Computed values

adsorbed N(CH3)2 on Si-terminated NbSi2(10-12) by RPBE//rev-vdW-DF2 (remark: the same calculation in rev-vdW-DF2 missed its lab check) → ΔE_form with CH4, NH3 and H2 gases as the energy reference 1.75 eV
adsorbed CH3C on Al-terminated Al3Ti(110) by optB88-vdW//rev-vdW-DF2 (remark: the same calculation in rev-vdW-DF2 missed its lab check) → E_form using CH4 gas and H2 gas as references 1.82 eV
Ti(HF)(NH)F3 on N/Ti-terminated TiN(100) by rev-vdW-DF2 (remark: this method missed its lab check; some starts fell apart, so it may be short-lived) → E_form using solid Ti and HF, NH3 and H2 gases as references -7.94 eV
W(CH3)Cl4 adsorbed on W(110) by r²SCAN+rVV10//rev-vdW-DF2 (remark: the same calculation in rev-vdW-DF2 missed its lab check) → E_form using solid W and CH4, HCl and H2 gases as references -5.35 eV